Simulation summary

Measurements on SrSnO3 (perovskite, Pnma) find a density of 6.434 g/cm³ (from unit-cell volume). tetragonal perovskite SrSnO3 was studied in DFT (r2SCAN), where its crystal density equals 6.376 g/cm3, its average nearest-neighbor distance ⟨d_NN⟩ equals 2.161 Å, its lattice constant a equals 5.675 Å, its c-axis lattice parameter equals 8.225 Å and its average nearest-neighbor distance around Sn (CN = 6) equals 2.052 Å.